DFT results

A Zn atom (bonded to 4 O at 1.91 to 2.00 Å) in gallium zinc oxide (amorphous, 1 Ga per 1 Zn) (pristine structure from quench run 3) was studied in LAK on r²SCAN geometries (remark: such values missed their lab check; a learned potential made the glass), where its ⁶⁷Zn quadrupolar coupling constant C_Q equals -12.5 MHz.
Within optB88-vdW//rev-vdW-DF2, the splitting of an acac ligand from adsorbed Cu(acac)2, giving adsorbed Cu(acac) and co-adsorbed acac, on the Al-terminated (001) surface of θ-CuAl2 precovered with 3.8 CH3 per square nanometre (1.83 nm² cell, acac: acetylacetonate) (remark: the same calculation in rev-vdW-DF2 missed its lab check on clean surfaces' barriers; the surface itself rearranges; the search may have missed a lower arrangement of the layer; the clean surface's value is doubtful) is found to have an E_TS(covered) − E_TS(clean), both relative to the gas phase of 0.02 eV.